Q: What does DFT-r2SCAN give for GaGeV8S16 (space group P-4m2)?
A: The nearest neighbours (Ge–S) is 2.26 Å, the nearest neighbours (V–S) is 2.29 Å and the nearest neighbours (Ga–S) is 2.30 Å.

Q: What does DFT-r2SCAN give for MnRh3 (space group Cmmm)?
A: The nearest neighbours (Mn–Rh) is 2.68 Å and the nearest neighbours (Rh–Rh) is 2.68 Å.

Q: What does DFT-r2SCAN give for monoclinic AuScAs<sub>2</sub>O<sub>7</sub> (space group C2, No. 5)?
A: The nearest neighbours (As–O) is 1.66 Å, the nearest neighbours (Sc–O) is 2.08 Å and the nearest neighbours (Au–O) is 2.14 Å.

Task: estimate the DFT-r2SCAN result for orthorhombic CeYPdSe<sub>3</sub> (space group Cmcm, No. 63).
Answer: nearest neighbours (Pd–Se) 2.55 Å, nearest neighbours (Y–Se) 2.87 Å and nearest neighbours (Ce–Se) 2.96 Å

Task: estimate the r²SCAN+rVV10 result for inverse perovskite Sr<sub>3</sub>SbN.
Answer: nearest neighbours (Sr–N) 2.58 Å and nearest neighbours (Sr–Sb) 3.65 Å

Q: What does DFT-r2SCAN give for Sr3MgGa2 (space group P4/mmm)?
A: The nearest neighbours (Sr–Ga) is 3.33 Å and the nearest neighbours (Sr–Mg) is 3.66 Å.

Q: What does DFT-r2SCAN give for monoclinic MgAu<sub>3</sub>In<sub>5</sub> (space group C2/c, No. 15)?
A: The nearest neighbours (Mg–Au) is 2.79 Å and the nearest neighbours (Au–In) is 2.80 Å.

Q: What does DFT-r2SCAN give for SrSn2 (space group P-3m1)?
A: The nearest neighbours (Sn–Sn) is 2.92 Å and the nearest neighbours (Sr–Sn) is 3.39 Å.

Task: estimate the DFT-r2SCAN result for monoclinic Sr<sub>2</sub>CaWO<sub>6</sub> (space group C2/m, No. 12).
Answer: nearest neighbours (W–O) 1.92 Å, nearest neighbours (Ca–O) 2.28 Å and nearest neighbours (Sr–O) 2.50 Å

Q: What does DFT-r2SCAN give for hexagonal Tl<sub>3</sub>LaTe<sub>2</sub>O<sub>9</sub> (space group P6<sub>3</sub>/mmc, No. 194)?
A: The nearest neighbours (Te–O) is 1.87 Å, the nearest neighbours (La–O) is 2.39 Å and the nearest neighbours (Tl–O) is 2.97 Å.

Task: estimate the DFT-r2SCAN result for rhombohedral AgZn<sub>8</sub>Ga<sub>6</sub> (space group R-3, No. 148).
Answer: nearest neighbours (Zn–Ga) 2.53 Å and nearest neighbours (Ag–Zn) 2.62 Å

Q: What does DFT-r2SCAN give for orthorhombic LaAu<sub>2</sub>In (space group Pmmn, No. 59)?
A: The nearest neighbours (Au–In) is 2.97 Å and the nearest neighbours (La–Au) is 3.14 Å.

Q: What does DFT-r2SCAN give for trigonal Sr<sub>3</sub>Mg<sub>2</sub>Au<sub>4</sub>Ga<sub>2</sub> (space group P-3m1, No. 164)?
A: The nearest neighbours (Au–Ga) is 2.61 Å, the nearest neighbours (Mg–Au) is 2.73 Å and the nearest neighbours (Sr–Au) is 3.25 Å.

Task: estimate the DFT-r2SCAN result for cubic Ba<sub>2</sub>B<sub>12</sub>H<sub>12</sub> (space group Fm-3, No. 202).
Answer: nearest neighbours (B–H) 1.21 Å and nearest neighbours (Ba–H) 2.86 Å

Q: What does DFT-r2SCAN give for cubic Hf<sub>4</sub>Sb<sub>3</sub> (space group I-43d, No. 220)?
A: The nearest neighbours (Hf–Sb) is 2.93 Å.

Task: estimate the DFT-r2SCAN result for VCoPt14 (space group P4/mmm).
Answer: nearest neighbours (V–Pt) 2.71 Å, nearest neighbours (Co–Pt) 2.72 Å and nearest neighbours (Pt–Pt) 2.72 Å

Q: What does DFT-r2SCAN give for Li3CdF6 (space group R3)?
A: The nearest neighbours (Li–F) is 1.92 Å and the nearest neighbours (Cd–F) is 2.12 Å.

Q: What does r²SCAN+rVV10 give for monoclinic LaGaSe<sub>2</sub> (space group P2<sub>1</sub>/m, No. 11)?
A: The nearest neighbours (Ga–Se) is 2.52 Å and the nearest neighbours (La–Se) is 3.06 Å.

Q: What does r²SCAN+U give for triclinic Ti<sub>3</sub>O<sub>5</sub> (space group P1, No. 1)?
A: The nearest neighbours (Ti–O) is 1.83 Å.

Task: estimate the r²SCAN+rVV10 result for rhombohedral NaHoSe<sub>2</sub> (space group R-3m, No. 166).
Answer: nearest neighbours (Ho–Se) 2.84 Å and nearest neighbours (Na–Se) 2.99 Å

Task: estimate the DFT-r2SCAN result for AcAl2AmO6 (space group P42/ncm).
Answer: nearest neighbours (Al–O) 1.90 Å, nearest neighbours (Am–O) 2.48 Å and nearest neighbours (Ac–O) 2.58 Å

Q: What does r²SCAN+rVV10 give for monoclinic Hg<sub>2</sub>MnTi<sub>2</sub>S<sub>6</sub> (space group C2/m, No. 12)?
A: The nearest neighbours (Mn–S) is 2.35 Å, the nearest neighbours (Ti–S) is 2.40 Å and the nearest neighbours (Hg–Hg) is 2.88 Å.

Q: What does DFT-r2SCAN give for tetragonal CaAgIn<sub>5</sub> (space group P4/mmm, No. 123)?
A: The nearest neighbours (Ag–In) is 2.88 Å, the nearest neighbours (In–In) is 3.12 Å and the nearest neighbours (Ca–In) is 3.26 Å.

Q: What does r²SCAN+rVV10 give for tetragonal CuGa<sub>2</sub>Te<sub>4</sub> (space group I-42m, No. 121)?
A: The nearest neighbours (Cu–Te) is 2.56 Å and the nearest neighbours (Ga–Te) is 2.62 Å.